Formula	Symmetry	Case	Theory	Result
Hf2CN4	P-3m1	(10-11) surface, 8.5 Å film	HISS+SOC	VBM depth below vacuum 6.63 eV
full-Heusler Co₂FeAl	-	Pt-on-Co substitution (Pt_Co), 1/16 substitution	BEEF-vdW	total spin moment m_s of the cell 40.65 μB; largest local magnetic moment (spin contribution) 2.797 μB
Zr₂TaVGe₂	Immm	-	DFT (PBEsol)	theoretical bandgap 0.00 eV
Pd2AuBi4	R-3m	neutral Pd vacancy, 28-atom cell	DFT (r2SCAN)	average outward relaxation of the first-neighbor shell around the defect -0.046 Å; maximum atomic displacement in the host lattice 0.135 Å